DFT results

r2SCAN+rVV10 predicts that the reaction H* → H(g) (desorption of a radical) at a surface P atom on InP(001) 2×2 surface under H coverage (one H per dimer, 1.39 nm² cell) has a length of the P-H bond before it breaks of 1.42 Å.